Q: What does PBE+U give for BaV2B2O7 [Cmcm, No. 63]?
A: The formation energy from the elements is -2.80 eV per atom.

Task: estimate the PBE result for VMo3Ge4Si4 [Imm2, No. 44] (under biaxial strain of +1.2% in the (001) plane).
Answer: volume per atom 14.6 Å³/atom